Silver incorporated on the nickel sublattice (next to 3 Al, 1 Cu, 3 Ni and 4 Ti) in intermetallic Ti2Ni3CuAl2 (No. 156) (1 out of 12) was studied in GAM (remark: doubtful: it includes the strain energy of another functional's geometry), where its substitution energy equals 1.82 eV.